Computed values

- Ni3Mg2O8 (C2/m), tungsten substitutional on nickel (WNi): r²SCAN, against HSE06's band edges defect emission peak energy 1.13 eV, defect capture barrier Eb (classical) 0.61 eV
- Pb8Zr5Ti3O24 (Pm), In on Zr's site: r²SCAN, against HSE06's band edges defect emission peak energy 2.51 eV, defect capture barrier Eb (classical) 1.80 eV